crystal  symmetry  theory  result
Al8Cr7Se20  R3m  r2SCAN+rVV10  crystallographic density Dx 4.53 g/cm³; DOS at EF 0.23 per eV per atom
RbBa₂Pt₈  R3m  r²SCAN  crystallographic density Dx 13.37 g/cm³; energy relative to the most stable decomposition products 79 meV atom⁻¹; cohesive energy 5.09 eV atom⁻¹; DOS at EF 0.34 per eV per atom
Ca₂AuAs₂  P6̄m2  r²SCAN  crystallographic density Dx 5.62 g/cm³; energy relative to the most stable decomposition products 143 meV atom⁻¹; cohesive energy 3.63 eV atom⁻¹; DOS at EF 0.41 per eV per atom
GdLuSiO5  P21/c  r²SCAN  crystallographic density Dx 7.34 g/cm³; energy relative to the most stable decomposition products 8 meV atom⁻¹; cohesive energy 6.99 eV atom⁻¹
BiCmV₆O₁₈  P1  r²SCAN  crystallographic density Dx 4.35 g/cm³; energy relative to the most stable decomposition products 47 meV atom⁻¹; cohesive energy 5.79 eV atom⁻¹
Ca₂AlSbO₆  R3̄  r²SCAN  crystallographic density Dx 4.88 g/cm³; energy relative to the most stable decomposition products 13 meV atom⁻¹; cohesive energy 5.52 eV atom⁻¹
ordered AgGa₀.₇₅Al₀.₂₅Te₂  P4̄  r2SCAN+rVV10  crystallographic density Dx 5.81 g/cm³; energy relative to the most stable decomposition products 0 meV atom⁻¹; cohesive energy 3.17 eV atom⁻¹
MnFe₄Si₃  Cmcm  r²SCAN  crystallographic density Dx 6.46 g/cm³; energy relative to the most stable decomposition products -7 meV atom⁻¹; cohesive energy 4.78 eV atom⁻¹; DOS at EF 0.42 per eV per atom
Ni3O4  Cmmm  r2SCAN+U  crystallographic density Dx 5.75 g/cm³; energy relative to the most stable decomposition products 10 meV atom⁻¹
Be₁₃C₅N₂  Cm  r²SCAN  crystallographic density Dx 2.43 g/cm³; cohesive energy 5.33 eV atom⁻¹
Ca₅Pt₃  I4/mcm  r²SCAN  crystallographic density Dx 6.73 g/cm³; energy relative to the most stable decomposition products 33 meV atom⁻¹; cohesive energy 4.28 eV atom⁻¹; DOS at EF 0.30 per eV per atom
Y2Ir12Si7  P-6  r²SCAN  crystallographic density Dx 14.20 g/cm³; energy relative to the most stable decomposition products -16 meV atom⁻¹; cohesive energy 6.93 eV atom⁻¹; DOS at EF 0.26 per eV per atom